We ran r2SCAN on a neutral Cu_Sn center (3-fold site) in ZrCuSn in #157 (27-atom cell) and found that its avg. 1NN radial relaxation around the defect (+ outward, − inward) is -0.146 Å and its max. displacement of host atoms is 0.162 Å. When a neutral Sn vacancy in Sc4Ru2GaSn in R-3m (32-atom cell) is calculated with r2SCAN (remark: doubtful: the result may have an error that comes from the set-up or the analysis), the avg. 1NN radial relaxation around the defect (+ outward, − inward) is -0.085 Å. When a neutral Nb_Mo center (next to 8 W) in Nb₂W₄Mo₃ in #164 (36-atom cell) is calculated with r2SCAN, the avg. 1NN radial relaxation around the defect (+ outward, − inward) is 0.022 Å and the max. displacement of host atoms is 0.022 Å. We ran r2SCAN on a neutral Va_Zn center (next to 4 Te) in HgZn₃STe₃ in #156 (32-atom cell) and found that its avg. 1NN radial relaxation around the defect (+ outward, − inward) is -0.183 Å and its max. displacement of host atoms is 0.268 Å. We ran r2SCAN on a neutral Va_P center (next to 2 Os and 2 P) in alpha-OsP₄ in #14 (30-atom cell) and found that its avg. 1NN radial relaxation around the defect (+ outward, − inward) is -0.049 Å and its max. displacement of host atoms is 0.217 Å. We ran r2SCAN on a neutral Va_O center (5-fold site) in Sr₂ScRuO₆ in #12 (30-atom cell) (remark: not the ground state) and found that its avg. 1NN radial relaxation around the defect (+ outward, − inward) is 0.016 Å and its max. displacement of host atoms is 0.204 Å. When a neutral F vacancy (site 1 of 2) in K5F4Cl in R-3m (40-atom cell) is calculated with r2SCAN, the avg. 1NN radial relaxation around the defect (+ outward, − inward) is 0.111 Å and the max. displacement of host atoms is 0.120 Å. We ran r2SCAN on a neutral Se vacancy (next to 3 Pb and 3 Sn) in MgPbSnSe3 in P3m1 (54-atom cell) and found that its avg. 1NN radial relaxation around the defect (+ outward, − inward) is -0.139 Å and its max. displacement of host atoms is 0.343 Å. When a neutral Va_Ag center in Rh₂AgGa₂ in #127 (30-atom cell) is calculated with r2SCAN, the avg. 1NN radial relaxation around the defect (+ outward, − inward) is -0.174 Å and the max. displacement of host atoms is 1.385 Å. We ran PBEsol on a neutral Va_S center in InGaSSe in #31 (32-atom cell) and found that its avg. 1NN radial relaxation around the defect (+ outward, − inward) is -0.345 Å and its max. displacement of host atoms is 0.494 Å. We ran r2SCAN on a neutral Va_Ru center in Ru₂CuZn₉ in #123 (48-atom cell) and found that its avg. 1NN radial relaxation around the defect (+ outward, − inward) is -0.005 Å and its max. displacement of host atoms is 0.125 Å. When a neutral Va_C center in Si₅C in #36 (60-atom cell) is calculated with r2SCAN, the avg. 1NN radial relaxation around the defect (+ outward, − inward) is -0.200 Å and the max. displacement of host atoms is 1.762 Å. When a neutral Zn_Cd center (site 2 of 3) in Cd₃Zn₄S₄Se₃ in #160 (42-atom cell) is calculated with HSE06, the avg. 1NN radial relaxation around the defect (+ outward, − inward) is -0.151 Å and the max. displacement of host atoms is 0.204 Å. When a neutral Va_Ni center in YbNi₄P₂ in #136 (28-atom cell) is calculated with r2SCAN, the avg. 1NN radial relaxation around the defect (+ outward, − inward) is -0.004 Å and the max. displacement of host atoms is 0.073 Å. We ran r2SCAN on a neutral Mg vacancy (site 1 of 5) in CaMg14Zr in P4/mmm (32-atom cell) and found that its avg. 1NN radial relaxation around the defect (+ outward, − inward) is -0.025 Å and its max. displacement of host atoms is 0.100 Å. When a neutral Va_Sn center in YAu₄Sn in #123 (24-atom cell) is calculated with r2SCAN, the avg. 1NN radial relaxation around the defect (+ outward, − inward) is -0.089 Å and the max. displacement of host atoms is 0.093 Å. We ran r2SCAN on a neutral Va_W center (site 3 of 4) in V₅W₁₁ in #123 (32-atom cell) and found that its avg. 1NN radial relaxation around the defect (+ outward, − inward) is -0.068 Å and its max. displacement of host atoms is 0.068 Å. We ran r2SCAN on a neutral Va_Zn center (6-fold site) in LaTi₂Zn₉ in #12 (36-atom cell) and found that its avg. 1NN radial relaxation around the defect (+ outward, − inward) is -0.172 Å and its max. displacement of host atoms is 0.186 Å. When a neutral Ga vacancy (site 2 of 4) in InGa4AlSb6 in Pm (24-atom cell) is calculated with r2SCAN, the avg. 1NN radial relaxation around the defect (+ outward, − inward) is -0.184 Å and the max. displacement of host atoms is 0.251 Å. When a neutral Va_Ga center in BaPtGa in #198 (24-atom cell) is calculated with PBEsol, the avg. 1NN radial relaxation around the defect (+ outward, − inward) is -0.808 Å and the max. displacement of host atoms is 0.815 Å. We ran r2SCAN on a neutral In_As center in InAlAsSb in #156 (36-atom cell) and found that its avg. 1NN radial relaxation around the defect (+ outward, − inward) is 0.129 Å and its max. displacement of host atoms is 0.272 Å. When a neutral Ta_V center in V₂TaNbO₈ in #71 (36-atom cell) is calculated with r2SCAN, the avg. 1NN radial relaxation around the defect (+ outward, − inward) is -0.035 Å and the max. displacement of host atoms is 0.127 Å. We ran r2SCAN on a neutral Zn_Pd center in SrPdZnGa₂ in #119 (25-atom cell) and found that its avg. 1NN radial relaxation around the defect (+ outward, − inward) is 0.030 Å and its max. displacement of host atoms is 0.102 Å. When neutral antisite vanadium on the sulfur sublattice in CsVS₂O₈ in #147 (36-atom cell) is calculated with PBEsol, the avg. 1NN radial relaxation around the defect (+ outward, − inward) is 0.222 Å and the max. displacement of host atoms is 0.307 Å. We ran r2SCAN on a neutral Cu vacancy in MgCu2SnTe4 in P-42m (32-atom cell) and found that its avg. 1NN radial relaxation around the defect (+ outward, − inward) is -0.059 Å and its max. displacement of host atoms is 0.076 Å. We ran r2SCAN on a neutral Ni-on-Co antisite (site 1 of 2) in Co3Ni4Cu in P2/m (32-atom cell) and found that its avg. 1NN radial relaxation around the defect (+ outward, − inward) is 0.002 Å and its max. displacement of host atoms is 0.017 Å. When a neutral Ge-on-Se antisite in La5GeSe4 in I4/m (30-atom cell) is calculated with r2SCAN, the avg. 1NN radial relaxation around the defect (+ outward, − inward) is -0.054 Å and the max. displacement of host atoms is 0.063 Å. When a neutral Va_Cr center (site 2 of 2) in Ba₂SrCr₂O₈ in #160 (26-atom cell) is calculated with r2SCAN, the avg. 1NN radial relaxation around the defect (+ outward, − inward) is 0.186 Å and the max. displacement of host atoms is 0.306 Å. We ran r2SCAN on a neutral Ga-on-Sb antisite (site 1 of 2) in Ga8As5Sb3 in P-4 (32-atom cell) and found that its avg. 1NN radial relaxation around the defect (+ outward, − inward) is -0.119 Å and its max. displacement of host atoms is 0.128 Å. We ran r2SCAN on a neutral Ge_Au center (next to 6 Sb) in Au₄GeSb₃ in #221 (32-atom cell) (remark: doubtful: the k-mesh, or the interpolation on it, may be too coarse) and found that its avg. 1NN radial relaxation around the defect (+ outward, − inward) is 0.026 Å and its max. displacement of host atoms is 0.026 Å. We ran r2SCAN on a neutral Hf vacancy (site 2 of 5) in Hf12In3Ga in P4/mmm (32-atom cell) and found that its avg. 1NN radial relaxation around the defect (+ outward, − inward) is -0.080 Å and its max. displacement of host atoms is 0.159 Å. When a neutral Ni_Cu center in Ni₃CuAl₄ in #47 (32-atom cell) is calculated with r2SCAN (remark: doubtful: the result may have an error that comes from the set-up or the analysis), the avg. 1NN radial relaxation around the defect (+ outward, − inward) is -0.015 Å.